Simulation summary

HfCdAs2O8 (I-4m2) was studied in GGA-PBE (remark: doubtful: it includes the strain energy of another functional's geometry), where its formation energy equals -1.75 eV per atom.
Ni3CoGe2Si2 (Pm) was studied in LDA, where its density of states within about 0.4 eV of the Fermi level equals 0.338 states/eV per atom.